DFT results

When the (11-20) facet of dinickel germanide (Ni2Ge) (space group P63/mmc) is calculated with DFT-r2SCAN (remark: on (11−20), next to Ni), the r2SCAN activation energy for dissociation of adsorbed H2S is 0.07 eV, the H2S dissociation TS energy (r2SCAN) is -0.54 eV and the E_FS(H2S dissociation, adjacent fragments, r²SCAN) is -1.84 eV.
We ran DFT-r2SCAN on the (11-20) surface of Co2NiSb3 (space group P63/mcm) (remark: on (11−20), nearest to Co) and found that its r2SCAN activation energy for dissociation of adsorbed H2S is 0.38 eV and its H2S dissociation TS energy (r2SCAN) is -0.22 eV.
We ran DFT-r2SCAN on the (100) surface of Pd3As2P4 (space group Pbca) (remark: on (100), nearest to As) and found that its r2SCAN activation energy for dissociation of adsorbed H2S is 0.13 eV and its H2S dissociation TS energy (r2SCAN) is -0.23 eV.
When a Hg2Pt(100) slab (space group P4/mmm) is calculated with DFT-r2SCAN (remark: on (100), nearest to Pt), the r2SCAN activation energy for dissociation of adsorbed H2S is 0.22 eV, the H2S dissociation TS energy (r2SCAN) is -0.05 eV and the E_FS(H2S dissociation, adjacent fragments, r²SCAN) is -0.51 eV.